Computed values

We ran harmonic transition-state theory on optB88-vdW//rev-vdW-DF2 on the decomposition of surface-bound CoH(PF₃) to surface-bound Co(PF₃) and hydrogen adatom on Co(0001) (remark: the same calculation in rev-vdW-DF2 missed its lab check on barriers; a bond is so stretched that an adsorbate may be little more than its pieces; a ligand is bound by another atom than usual) and found that its log10 of the reverse rate constant in s⁻¹ at 300 °C, per site at unit coverages is 11.4.
We ran r²SCAN+rVV10 on H2S adsorbed on bare GaSb(110) (coverage 0.63 per nm², intact) (remark: this method missed its lab check) and found that its adsorbate binding energy Eb (more negative = stronger binding) is -0.78 eV.
We ran B2GP-PLYP-D3(BJ)//ωB97X-D3(BJ) on the gas-phase dissociative electron attachment e⁻ + MoCp(CO)2(NO) → Mo(CO)2(NO) + Cp⁻ (remark: not checked against measurements; the double hybrid and the other functionals disagree; spin-contaminated) and found that its Eth (thermochemical, 0 K) is 4.21 eV.
When thermal ALD of Cu on Cu(111) from Cu(dmap)2, then N2H4 (doses: 10 Pa for 2 s then 100 Pa for 10 s, with 5 s purges, dmap: 1-dimethylamino-2-propoxide) is calculated with a mean-field microkinetic model on rev-vdW-DF2 (worse than guessing on published processes) (remark: this model missed its lab check; the precursor already loosens a ligand as it lands; the model has no sink for the precursor's carbon, so any that stays limits growth; unlimited, CVD-like growth from an endless supply of gas), the net Cu loading per cycle at T = 100 °C is 1000 atoms/nm², the net Cu loading per cycle at T = 200 °C is 14000 atoms/nm², the net Cu loading per cycle at T = 300 °C is 130000 atoms/nm² and the net Cu loading per cycle at T = 400 °C is 120000 atoms/nm².